Simulation summary

Ti at the Σ9 (221)[1-10] symmetric tilt grain boundary in bcc Mo, substituting on the most compressed Mo site, one solute atom per 0.89 nm² by DFT (r2SCAN) (remark: this method missed its lab check) => E_seg relative to a substitutional site in bulk Mo (negative if bound) 0.33 eV